DFT results

crystal  space group  functional  result  experimental value
Sr2OsH6  Fm-3m  DFT-r2SCAN  density ρ 5.58 g/cm^3; formation energy with respect to competing phases -191 meV atom⁻¹; energy of cohesion 3.55 eV per atom  -
AgAsSe2  R-3m  DFT-PBE  density ρ 6.48 g/cm^3; formation energy with respect to competing phases 42 meV atom⁻¹; energy of cohesion 2.76 eV per atom; total DOS at the Fermi energy 0.07 per eV per atom  -
In4Te4SeS  P3m1  r2SCAN+rVV10  density ρ 5.65 g/cm^3; formation energy with respect to competing phases 34 meV atom⁻¹; energy of cohesion 3.12 eV per atom  -
LiTiCoSn intermetallic  F-43m  r2SCAN+rVV10  density ρ 6.98 g/cm^3; formation energy with respect to competing phases 24 meV atom⁻¹; energy of cohesion 4.15 eV per atom  -
sodium platinum carbide (Na2PtC2)  P-3m1  r2SCAN+rVV10  density ρ 4.97 g/cm^3; formation energy with respect to competing phases 24 meV atom⁻¹; energy of cohesion 4.85 eV per atom  -
bismuth tantalum oxide (BiTaO4)  I41/a  DFT-r2SCAN  density ρ 9.40 g/cm^3; energy of cohesion 5.96 eV per atom  BiTaO4 (phase not stated): density = 9.149 g/cm³ (from XRD lattice parameters)
RbSiHF6  P1  DFT-r2SCAN  density ρ 3.14 g/cm^3; energy of cohesion 4.44 eV per atom  -
niobium indium carbide (Nb2In7C)  R-3m  DFT-PBEsol  density ρ 7.72 g/cm^3; total DOS at the Fermi energy 0.35 per eV per atom  -
SrPdN  P42/mmc  DFT-PBE  density ρ 6.04 g/cm^3; formation energy with respect to competing phases 50 meV atom⁻¹; energy of cohesion 4.04 eV per atom; total DOS at the Fermi energy 0.42 per eV per atom  -
Ag4I3Cl  Pm-3m  r2SCAN+rVV10  density ρ 6.69 g/cm^3; formation energy with respect to competing phases 31 meV atom⁻¹; energy of cohesion 2.63 eV per atom  -
SiClF2  P-1  r2SCAN+rVV10  density ρ 2.22 g/cm^3; energy of cohesion 4.53 eV per atom  -
lead hafnium oxide (PbHfO3)  R3c  DFT-r2SCAN  density ρ 10.11 g/cm^3; formation energy with respect to competing phases 18 meV atom⁻¹; energy of cohesion 6.30 eV per atom  -
potassium sodium indium arsenide (K2NaInAs2)  Ibam  r2SCAN+rVV10  density ρ 3.53 g/cm^3; formation energy with respect to competing phases 8 meV atom⁻¹; energy of cohesion 2.61 eV per atom  K2NaInAs2 (orthorhombic): density = 3.461 g/cm³ (calculated from X-ray cell)
nickel rhodium hydride (Ni2RhH3)  I4/mmm  DFT-r2SCAN  density ρ 8.91 g/cm^3; energy of cohesion 3.60 eV per atom; total DOS at the Fermi energy 0.63 per eV per atom  -
YAgAl2 intermetallic  R-3m  DFT-r2SCAN  density ρ 5.34 g/cm^3; formation energy with respect to competing phases 14 meV atom⁻¹; energy of cohesion 4.00 eV per atom; total DOS at the Fermi energy 0.51 per eV per atom  -
hafnium chloride (Hf2Cl7)  C2  r2SCAN+rVV10  density ρ 3.77 g/cm^3; formation energy with respect to competing phases 37 meV atom⁻¹; energy of cohesion 4.59 eV per atom  -